First-principles data

Compound, Symmetry, System, Method, Remark, Height of the highest saddle point above the substitutional configuration of the diffusing atom [eV]
hexagonal Zr, P63/mmc, diffusion of interstitial palladium, optB86b-vdW on r²SCAN geometries, the same calculation in r2SCAN missed its lab check, 1.67
hexagonal Hf, P63/mmc, diffusion of interstitial iron, r2SCAN, this method missed its lab check, 1.22